tetragonal HfTaSi2 (space group P4/mmm, No. 123), on the lattice of HfTaAl2 by SCAN -> near-Fermi-level density of states (DOS, window half-width ≈ 0.2 eV) 0.574 states/eV per atom
tetragonal Ni2AuZn3 (space group P4/mmm, No. 123) by MACE-MPA-0 (machine-learned potential) (remark: doubtful: it relaxed to a cell whose proportions differ from the given one's by over 8%) -> softest optical mode frequency at q = 0 (negative if unstable) 55.60 1/cm
triclinic ordered Sr0.5Ca0.5Sb2 (space group P-1, No. 2) by vdW-DF-cx -> calculated VBM–CBM gap 0.00 eV
tetragonal Ti5Cr (space group P4/mmm, No. 123) by r²SCAN (remark: without LO-TO splitting) -> highest-frequency Γ mode without LO–TO splitting 262 1/cm
hexagonal close-packed Al, +1.6% uniaxial strain along [0001] by EAM (force field) (remark: without LO-TO splitting) -> highest-frequency Γ mode without LO–TO splitting 278 1/cm
cubic MgCuIn (space group F-43m, No. 216) by HSE -> near-Fermi-level density of states (DOS, window half-width ≈ 0.2 eV) 0.324 states/eV per atom, mean carrier speed at the Fermi energy 13.41 10⁵ m/s
BaSrMgP2 (space group Cm) by HSE -> calculated VBM–CBM gap 1.76 eV
tetragonal AgGeP2 (space group I-42d, No. 122) by GGA-PBEsol -> V/N 20.7 Å3/atom
monoclinic Na4AuIBrCl (space group P2/m, No. 10), -0.8% uniaxial strain along [001] by GGA-PBEsol (remark: without LO-TO splitting) -> highest-frequency Γ mode without LO–TO splitting 196 1/cm
trigonal Ti2NbAl3 (space group P-3m1, No. 164) by GGA-PBEsol -> near-Fermi-level density of states (DOS, window half-width ≈ 0.2 eV) 0.655 states/eV per atom, shear modulus (VRH average) 56.14 GPa, VRH Young's modulus 146.2 GPa, C11 214.1 GPa, C12 121.0 GPa, C13 38.48 GPa
monoclinic ordered Ti2Si0.5Sn0.5 (space group C2/m, No. 12), on the lattice of Ti4AlSn by r²SCAN -> electron-phonon coupling strength λ 0.504, electron mean free path at 300 K 2.884 nm
hexagonal Hf4AsSnN2 (space group P-6m2, No. 187) by PET-OMat-S (machine-learned potential) -> K0 161 GPa